Simulation summary

With HSE06@PBE, we obtain for a freestanding sheet of HfSn2S5Se (isotropic in-plane strain of -1.5%) (remark: doubtful) an ionization potential of 6.75 eV.
Calculations on monoclinic TiSiN2O in Cc, monoclinic with DFT (LDA) yield a computed smallest direct gap of 2.429 eV.
Experiment gives RbCl (Fm-3m) a band gap of 8.2 eV (NaCl type). With GW (G0W0 from LDA), we obtain for rocksalt RbCl in Fm-3m, cubic a computed band gap of 7.71 eV.
Calculations on InGaAlP3 in Cm with DFT (LDA) yield a formation energy of -0.42 eV per atom.